With HSE06, we obtain for a Fe–Ga defect pair (Fe_i–Ga_Si) in Si (elemental silicon) (charge 0, spin 3/2, about C3v symmetry, nucleus: Si with 4 Si at 2.35 to 2.36 Å, 4.58 Å from the atom with the most spin, mean of 3 alike) (remark: the isotropic part lacks core polarization) a ²⁹Si isotropic hyperfine coupling constant of -2.87 MHz and an anisotropic HF interaction constant b for ²⁹Si (defined by A∥ = a + 2b) of -0.36 MHz.